Relaxed structures from a DFT study of the aqueous cleavage of the Al-Sb bond of AlCl2(H2O)-SbH2 (a cluster model of AlSb) by OH⁻; 3 further explicit waters, hydrolysis

They can include metastable forms and fragments. Learned potentials proposed many of the starting structures.

The reactants' complex (1 Al, 2 Cl, 11 H, 5 O and 1 Sb atoms, charge -1, singlet), relaxed in B3LYP-D4 in a continuum of water:
20
pbc="F F F"
O 0.396 -0.212 -1.736
Al 1.477 -1.22 -0.76
Cl 1.62 -3.206 -1.699
Cl 3.5 -0.356 -0.796
Sb 0.498 -1.235 1.719
O 1.74 2.463 1.506
O -2.377 1.145 0.848
O -2.204 -0.791 -1.096
O -0.139 2.203 -0.49
H 1.076 2.367 0.778
H 0.559 -0.135 -2.688
H 1.564 -2.479 2.252
H -0.723 -2.389 1.343
H 1.665 1.632 2
H -2.382 0.401 0.195
H -1.982 0.761 1.647
H -1.271 -0.611 -1.378
H -2.164 -1.664 -0.675
H -0.945 1.947 0.012
H 0.093 1.38 -0.982

The products' complex (1 Al, 2 Cl, 11 H, 5 O and 1 Sb atoms, charge -1, singlet), relaxed in B3LYP-D4 in a continuum of water:
20
pbc="F F F"
O 0.603 -1.496 -0.758
Al 0.07 -0.265 -1.883
Cl -1.297 -1.121 -3.355
Cl 1.792 0.552 -2.976
Sb -2.731 -1.237 1.246
O -0.653 1.085 -1.038
O 1.036 -1.082 1.866
O 3.196 1.856 -0.184
O 0.821 1.628 1.228
H 0.981 -2.315 -1.108
H -2.313 0.381 1.644
H -3.171 -0.775 -0.349
H -4.343 -1 1.801
H -1.552 0.96 -0.702
H 0.242 -1.396 2.325
H 0.868 -1.287 0.908
H 2.373 1.802 0.362
H 2.922 1.493 -1.043
H 0.255 1.501 0.427
H 0.903 0.716 1.588

An intermediate (1 Al, 2 Cl, 11 H, 5 O and 1 Sb atoms, charge -1, singlet), relaxed in B3LYP-D4 in a continuum of water:
20
pbc="F F F"
O 1.198 -1.415 -1.372
Al 0.186 -0.403 -2.358
Cl -1.34 -1.501 -3.427
Cl 1.31 0.852 -3.717
Sb -3.217 -0.45 0.767
O -0.678 0.716 -1.23
O 0.513 -1.591 1.248
O 1.451 0.768 2.201
O 0.674 2.355 0.179
H 1.678 -2.156 -1.769
H -0.459 -1.497 1.238
H -2.775 0.507 2.14
H -2.385 -1.811 1.444
H -1.434 0.348 -0.634
H 0.769 -1.574 0.29
H 1.132 -0.12 1.884
H 2.415 0.683 2.268
H 0.126 3.066 0.545
H 0.987 1.823 0.965
H -0.15 1.399 -0.662
